the second intermediate in the aqueous cleavage of the Ge-Sn bond of GeH2(OH)-SnH3 (a cluster model of GeSn) by HF2⁻, 3 further explicit waters, etchant at 1 mol/L, direct path with no adduct; at this point: with the bond broken and a new group on the center | B3LYP-D4/C-PCM | germanium–tin separation along the bond to the leaving group 4.669 Å
unsupported (001) nanosheet comprising 6 cationic layers of t-ZrO2 (P42/nmc), orientation given for a 3.6 × 3.6 × 5.2 Å bulk cell, each surface carrying 2 adsorbed HF per 26 Å² | HSE06 on r2SCAN+rVV10 geometries (remark: not checked against measurements; it may have no barrier to the lower form; only metastable) | E_surf (mean of both faces, relative to the crystal and free HF at 0 K) -0.46 J m⁻² | E_rel w.r.t. monoclinic P21/c bulk and HF(g) at 0 K -28.7 meV per cation | binding energy per adsorbed HF relative to the pristine film (negative for favorable binding) -1.399 eV